Calculated properties

CaSeO2 [P-1] / optB86b-vdW / volumetric mass density 3.93 g/cm³
Y4Ge2Sb [I-42d] / r²SCAN / cell volume per atom 25.9 Å³/atom
HgPtS2 [I41/a] / r²SCAN+rVV10 / magnetic moment per atom 0.00 μB per atom
RuZn3 [P63/mmc, #194] / r²SCAN / volumetric mass density 9.21 g/cm³ / signed distance to the hull of all other phases (positive above) 39 meV atom⁻¹ / cohesive energy of the solid 2.81 eV/atom / DOS at E_F 0.39 per eV per atom